Computed values

Task: estimate the r2SCAN+rVV10 result for Dy-substituted polar orthorhombic Hf₀.₅Zr₀.₅O₂ with Dy on 6.25% of cation sites and 1.56% of the O sites vacant to compensate it (σ = 0, one Hf₁₅Zr₁₅Dy₂O₆₃ SQS supercell, coherent polarization reversal with polar/spacer layer exchange) (remark: not checked against measurements).
Answer: ferroelectric switching energy barrier 48.5 meV per formula unit, energy difference between the reversed and initial states at fixed dopant positions 17.1 meV per formula unit and half the switched polarization along c 48.7 μC/cm²

Q: What does PBE0-D3(BJ)//ωB97X-D3(BJ) give for the gas-phase dissociative ionization e⁻ + [Al(NMe2)3]2 → Al(NMe2)3⁺ + Al(NMe2)3 + 2 e⁻ (remark: not checked against measurements)?
A: The 0 K thermochemical threshold energy is 9.42 eV.

Task: estimate the r2SCAN-D4//ωB97X-D3(BJ) result for the dipolar dissociation (DD) channel e + AuCl(N₂) → Cl⁻ + [Au(N₂)]⁺ + e (gas phase, rearranged cation) (remark: not checked against measurements).
Answer: 0 K thermochemical threshold energy 9.14 eV

Task: estimate the r2SCAN+rVV10 result for w-ZnO:Cd with Cd at 25% of cation sites ((0001) film, εxx = εyy = +2%, single SQS cell (Zn₃₆Cd₁₂O₄₈)).
Answer: average effective coordination number of Zn 4.0, mean bond length of zinc atoms 1.985 Å, average effective coordination number of Cd 4.0, mean bond length of cadmium atoms 2.192 Å, average effective coordination number of O 3.8 and mean bond length of oxygen atoms 2.017 Å